First-principles data

crystal, case, theory, remark, Si-H bond distance [Å], Si–Si bond length [Å], Si–C(ads) bond length [Å]
"dimerized Si(100) (2×1) with a monolayer of H, one on each dimer atom", "surface Si atom (bonded to H and 2 Si, and to C of the adsorbate; 0.1 Å above the adsorbate-free surface's top heavy atom; one of 2 alike) beside reacted CO (inserted into a surface Si-Si bond), coverage 0.85 per nm²", r2SCAN+rVV10, other products may be lower, 1.49, 2.35, 1.96